We ran r2SCAN+rVV10 on RbCu₂Cl₃ (Cmcm) and found that its net moment is 0.00 μB per atom.